Calculated properties

According to GGA-PBEsol, CuAlBr4 (I-4, #82) has an elastic stiffness coefficient c33 of 21.53 GPa, an elastic stiffness coefficient c44 of 11.43 GPa, a ν_VRH of 0.196, a longitudinal sound speed in the polycrystalline material of 2.161 km s⁻¹, an aggregate shear-wave velocity V_S of 1.329 km s⁻¹ and a θ_D from elastic constants of 142.5 K.
According to r²SCAN, Be3Mg3SeTe5 (P3m1, #156) has an average volume per atom of 26.8 Å³/atom.